Simulation summary

compound; space group; case; method; calculated energy gap [eV]
InAl5As3P3; P3m1; -1% biaxial strain in the (0001) plane; rev-vdW-DF2; 0.53
CaNiSiGe2; I4mm; on the lattice of CaPtSiGe2; MS2; 0.00